Simulation summary

Within a collision-limit estimate on ωB97M(2)//PBE0-D3(BJ), the gas-phase reaction Al(iPr)3 → Al(iPr)2 + iPr (remark: not checked against measurements) is found to have a log10 of an upper bound on the high-pressure rate constant in s⁻¹ (200 °C) of -13.5, a log10 of an upper bound on the high-pressure rate constant in s⁻¹ (300 °C) of -7.7 and a log10 of an upper bound on the high-pressure rate constant in s⁻¹ (400 °C) of -3.6.

Within a collision-limit estimate on ωB97M-V//PBE0-D3(BJ), the gas-phase reaction PbI4 → PbI3 + I (remark: not checked against measurements) is found to have a log10 of an upper bound on the high-pressure rate constant in s⁻¹ (200 °C) of 2.3, a log10 of an upper bound on the high-pressure rate constant in s⁻¹ (300 °C) of 5.0 and a log10 of an upper bound on the high-pressure rate constant in s⁻¹ (400 °C) of 6.9.

the gas-phase reaction AlH2(OtBu) → AlH(OtBu) + H was studied in a collision-limit estimate on PBE0-D3(BJ) (remark: not checked against measurements), where its log10 of an upper bound on the high-pressure rate constant in s⁻¹ (200 °C) equals -19.7, its log10 of an upper bound on the high-pressure rate constant in s⁻¹ (300 °C) equals -13.3 and its log10 of an upper bound on the high-pressure rate constant in s⁻¹ (400 °C) equals -8.9.

Within a collision-limit estimate on ωB97M-V//PBE0-D3(BJ), the gas-phase reaction ScCl3(thf) → ScCl3 + THF (thf: tetrahydrofuran) (remark: not checked against measurements) is found to have a log10 of an upper bound on the high-pressure rate constant in s⁻¹ (200 °C) of 0.3, a log10 of an upper bound on the high-pressure rate constant in s⁻¹ (300 °C) of 3.4 and a log10 of an upper bound on the high-pressure rate constant in s⁻¹ (400 °C) of 5.6.

Within a collision-limit estimate on CCSD(T)//PBE0-D3(BJ), the gas-phase reaction In(dmap) → In + dmap (dmap: 1-dimethylamino-2-propoxo) (remark: not checked against measurements; spin-orbit coupling is treated only roughly) is found to have a log10 of an upper bound on the high-pressure rate constant in s⁻¹ (200 °C) of -25.6, a log10 of an upper bound on the high-pressure rate constant in s⁻¹ (300 °C) of -18.2 and a log10 of an upper bound on the high-pressure rate constant in s⁻¹ (400 °C) of -13.0.

Within a collision-limit estimate on ωB97M(2)//PBE0-D3(BJ), the gas-phase reaction Mg(OAc)2 → Mg(OAc) + OAc (remark: not checked against measurements) is found to have a log10 of an upper bound on the high-pressure rate constant in s⁻¹ (200 °C) of -37.9, a log10 of an upper bound on the high-pressure rate constant in s⁻¹ (300 °C) of -27.7 and a log10 of an upper bound on the high-pressure rate constant in s⁻¹ (400 °C) of -20.5.

Within a collision-limit estimate on CCSD(T)//PBE0-D3(BJ), the gas-phase reaction SiH2(NEt2)2 → SiH(NEt2)2 + H (remark: not checked against measurements) is found to have a log10 of an upper bound on the high-pressure rate constant in s⁻¹ (200 °C) of -26.1, a log10 of an upper bound on the high-pressure rate constant in s⁻¹ (300 °C) of -18.6 and a log10 of an upper bound on the high-pressure rate constant in s⁻¹ (400 °C) of -13.3.

Within a collision-limit estimate on ωB97M-V//PBE0-D3(BJ), the gas-phase reaction [ScEt3]2 → 2 ScEt3 (remark: not checked against measurements) is found to have a log10 of an upper bound on the high-pressure rate constant in s⁻¹ (200 °C) of -1.2, a log10 of an upper bound on the high-pressure rate constant in s⁻¹ (300 °C) of 2.4 and a log10 of an upper bound on the high-pressure rate constant in s⁻¹ (400 °C) of 5.0.

Within a collision-limit estimate on CCSD(T)//PBE0-D3(BJ), the gas-phase reaction SiCp(NMe2)3 → SiCp(NMe2)2 + NMe2 (remark: not checked against measurements) is found to have a log10 of an upper bound on the high-pressure rate constant in s⁻¹ (200 °C) of -23.9, a log10 of an upper bound on the high-pressure rate constant in s⁻¹ (300 °C) of -16.1 and a log10 of an upper bound on the high-pressure rate constant in s⁻¹ (400 °C) of -10.6.

the gas-phase reaction GaBr3(NHMe2) → GaBr3 + HNMe2 was studied in a collision-limit estimate on ωB97M-V//PBE0-D3(BJ) (remark: not checked against measurements), where its log10 of an upper bound on the high-pressure rate constant in s⁻¹ (200 °C) equals 2.2, its log10 of an upper bound on the high-pressure rate constant in s⁻¹ (300 °C) equals 5.1 and its log10 of an upper bound on the high-pressure rate constant in s⁻¹ (400 °C) equals 7.1.

the gas-phase reaction PH3 → PH2 + H was studied in a collision-limit estimate on ωB97M-V//PBE0-D3(BJ) (remark: not checked against measurements), where its log10 of an upper bound on the high-pressure rate constant in s⁻¹ (200 °C) equals -21.5, its log10 of an upper bound on the high-pressure rate constant in s⁻¹ (300 °C) equals -14.8 and its log10 of an upper bound on the high-pressure rate constant in s⁻¹ (400 °C) equals -10.1.

Within a collision-limit estimate on ωB97M(2)//PBE0-D3(BJ), the gas-phase reaction [BeI2]2 → 2 BeI2 (remark: not checked against measurements) is found to have a log10 of an upper bound on the high-pressure rate constant in s⁻¹ (200 °C) of 7.4, a log10 of an upper bound on the high-pressure rate constant in s⁻¹ (300 °C) of 9.2 and a log10 of an upper bound on the high-pressure rate constant in s⁻¹ (400 °C) of 10.5.